Calculated properties

CuTaS3 [Pnma], -1% isotropic strain within the (001) plane by optB88-vdW (remark: doubtful: the gap is so narrow that the bands may be inverted) → reciprocal of the direction-averaged inverse hole effective mass 1.438 m0
VIrSi2 [Pmc21], -2% biaxial strain in the (001) plane by GGA-PBEsol → average volume per atom 13.1 Å^3/atom
zinc-blende gallium phosphide, under +3% shear between [110] and [001] by PBEsol+D3(BJ) → reciprocal of the direction-averaged inverse hole effective mass 0.220 m0, total energy per atom referenced to zero strain 3.707 meV atom⁻¹, τ_shear 1.967 GPa; vs lab value: unstrained GaP (F-43m): hole mass 0.67 m_e (300 K)
MgZnSe2 [R3m] by HSE06@PBE → theoretical min. direct gap 2.646 eV
SnSrTi2O6 [P4mm] by SevenNet-l3i5 (machine-learned potential) → average volume per atom 13.6 Å^3/atom
hcp nickel, -2.4% isotropic strain within the (11-20) plane by PW91 → min. optical phonon freq. at Γ (imag. as negative) 134.7 1/cm
Ni4P3S5 [R3] by DFT-LDA → N(E) within ~0.4 eV of EF 0.550 states/eV per atom
HfZr2N3 [Cm], ε_[001] = +2.4%, uniaxial by r²SCAN → lattice parameter a 12.16 angstrom, b lattice parameter 3.160 angstrom, c-axis lattice parameter 7.938 angstrom, crystallographic density Dx 9.265 g/cm³, average nearest-neighbor distance 2.261 angstrom, minimum first-shell coordination distance d_min of N 2.245 angstrom